Formula, Symmetry, System, lab value, Method, Calculated E_gap [eV]
ordered ZnS0.8Te0.2, No. 160, -, -, HSE06, 1.2
AsLa2NbO8, No. 119, -, -, GW (G0W0 from HSE06), 7.1
Ag2GeHgTe4, No. 121, fixed Ag2HgSnTe4 cell, -, r2SCAN, 0.0
β-GaN, -, -, "band gap 3.3 eV (zincblende, extrapolated to 0 K)", rMS-RPBEl, 1.7